First-principles data

At the MACE-MPA-0 (machine-learned potential) level, the yttrium manganese nickel phosphide YMnNiP2 (I-4m2, no. 119) shows a bulk modulus B0 of 117 GPa. According to PET-MAD-S 1.6 (machine-learned potential), the Hf-Zn-Bi compound Hf6ZnBi2 (P-62m, no. 189) has a bulk modulus B0 of 107 GPa. According to MACE-MPA-0 (machine-learned potential), the Ti-Ir-In compound TiIr4In3 (I4/mmm, no. 139) has a bulk modulus B0 of 199 GPa. At the r²SCAN level, the magnesium vanadium oxide Mg3VO4 (Cmmm, no. 65) shows a bulk modulus B0 of 176 GPa. According to HSE06, Y4SnAsS2 (P2/m, no. 10) has a bulk modulus B0 of 76 GPa. According to PET-MAD-S 1.6 (machine-learned potential), MgZn4S3Se2 (I-4m2) has a bulk modulus B0 of 66 GPa. According to PBEsol, the Co-Pt-Pd compound CoPtPd2 (I-4m2, no. 119) has a bulk modulus B0 of 227 GPa. According to HSE06, Sr4ZnCdSn4O2S12 (P-4, no. 81) has a bulk modulus B0 of 41 GPa. At the PBEsol level, ST12 silicon shows a bulk modulus B0 of 77 GPa. In experiments on Si (diamond, Fd-3m), the bulk modulus is 97.9 GPa (isothermal). According to SevenNet-l3i5 (machine-learned potential), the lithium strontium gold oxide LiSr2AuO4 (P4/mmm, no. 123) has a bulk modulus B0 of 78 GPa. At the SevenNet-0 (machine-learned potential) level, the sodium scandium telluride NaScTe2 (P63/mmc, no. 194) shows a bulk modulus B0 of 31 GPa. At the MACE-MPA-0 (machine-learned potential) level, the hafnium zirconium tin oxide HfZrSnO6 (P3m1, no. 156) shows a bulk modulus B0 of 242 GPa. At the PBEsol level, OsSbP (Pmn21, no. 31) shows a bulk modulus B0 of 178 GPa. According to r²SCAN, Ti4AlGeC2 (P-6m2, no. 187) has a bulk modulus B0 of 155 GPa. At the r²SCAN level, the beryllium mercury sulfide Be3HgS4 (P-43m, no. 215) shows a bulk modulus B0 of 86 GPa. At the HSE06 level, the V-In compound V3In (P4/mmm, no. 123) shows a bulk modulus B0 of 157 GPa.